Computed values

[LAK on r2SCAN geometries] underdense amorphous InGaZnO4 of density 5.53 g/cm³, In atom (bonded to 5 O and 1 H; to 6 O without the defect; 1.92 Å from the defect) at an O vacancy holding two H (charge 0; as two H on metals; the missing O was bonded to 4 In; nearest metals In at 2.1 Å, In at 2.3 Å, In at 2.3 Å, In at 2.5 Å and Zn at 3.5 Å) (remark: such values missed their lab check, which had only other elements; a learned potential made the glass; the structure isn't a minimum in HSE06): C_Q (e²qQ/h) of ¹¹⁵In = 139 MHz